Calculated properties

formula, space group, case, method, remark, result
monoclinic Pt2SnS2Se4, C2/m, "neutral antisite Sn on the Pt sublattice (SnPt), 27 atoms per supercell", HSE06, -, theoretical max. energy gap near E_F 1.147 eV; theoretical E_LUMO − E_HOMO 1.147 eV
Nb2TaMo, Fm-3m, -, r2SCAN, -, D(E) averaged from about 0.4 eV below to about 0.4 eV above E_F 1.054 states/eV per atom
tetragonal PdMoTa2, P4/mmm, -, PET-OMat-S (machine-learned potential), -, shear modulus (VRH average) 69.92 GPa; Hill Young's modulus E_H 188.3 GPa; C11 310.4 GPa; C12 161.1 GPa; C13 161.2 GPa; C33 261.1 GPa
trigonal Al5ScN6, P31m, -, MACE-MPA-0 (machine-learned potential), -, E_form -1.48 eV atom⁻¹
trigonal Cu2Ni2Co (0001), P-3m1, 10.2 Å thick, PBEsol, -, electron work function 5.00 eV
tetragonal GaAlRh4FeAg, I-4m2, -, HSE06, doubtful: it includes the strain energy of another functional's geometry, E_form -0.66 eV atom⁻¹
cubic Zn2IrTi, F-43m, "Nb on the Ti site (NbTi), site fraction 1/8", HSE06, -, energy of substitution 0.50 eV
YPd2Si, P63/mmc, "neutral Si vacancy, 32-atom cell, from the pure elements", r²SCAN+SOC, doubtful: it includes the strain energy of another functional's geometry, formation energy E_f 2.40 eV